DFT results

1. CdLa3Li2Pd3 [Amm2]: PET-OMAD-S (machine-learned potential) formation energy from the elements -0.60 eV atom⁻¹